| crystal | space group | case | method | remark | highest phonon wavenumber at q = 0 (without LO–TO splitting) [cm⁻¹] |
|---|---|---|---|---|---|
| lead cadmium tin telluride Pb2CdSnTe4 | P4mm | - | PET-OMat-S (machine-learned potential) | without LO-TO splitting | 117 |
| gallium scandium nitride GaScN2 | C2/m | - | DFT-r2SCAN | without LO-TO splitting | 718 |
| Ga5AsSb4 | I-4m2 | - | PET-OMAD-S (machine-learned potential) | without LO-TO splitting | 236 |
| SnHg2Se2Te | Imm2 | - | DFT-r2SCAN | doubtful: it relaxed to a cell whose proportions differ from the given one's by over 8%; without LO-TO splitting | 180 |
| strontium silver magnesium phosphide Sr3Ag2Mg2P4 | P-3m1 | (10-10) biaxial strain, ε∥ = +2%, ε⊥ = 0 | PET-OMAD-S (machine-learned potential) | without LO-TO splitting | 312 |
| RbTlSb2S4 | C2 | - | MACE-MPA-0 (machine-learned potential) | doubtful: it relaxed to a cell whose proportions differ from the given one's by over 8%; without LO-TO splitting | 316 |
| scandium potassium telluride ScKTe2 | R3m | - | DFT-PBEsol | without LO-TO splitting | 241 |
| In3Al2P4N | Imm2 | - | DFT-PBEsol | without LO-TO splitting | 462 |
| ZrGa2 | P6/mmm | - | DFT-HSE06 | without LO-TO splitting | 298 |
| WZnAl2 | I-4m2 | at 10 GPa | DFT-PBEsol | without LO-TO splitting | 395 |
| NiAs-type TiSe | P63/mmc | +2% biaxial strain in the (11-20) plane | DFT-PBEsol | without LO-TO splitting | 258 |
| β-MoB | - | (100) biaxial strain, ε∥ = +3.6%, ε⊥ = 0 | HSEsol | without LO-TO splitting | 611 |
| Ca2Ge3O8 | C2/m | - | SevenNet-0 (machine-learned potential) | without LO-TO splitting | 673 |
| strontium lithium magnesium phosphide Sr3Li2Mg2P4 | P-3m1 | - | DFT-r2SCAN | without LO-TO splitting | 421 |
| V-Pt compound VPt5 | Cmmm | - | DFT-r2SCAN | without LO-TO splitting | 220 |
| copper silver cobalt bromide CuAgCoBr4 | I-4 | - | CHGNet 0.3.0 (machine-learned potential) | without LO-TO splitting | 155 |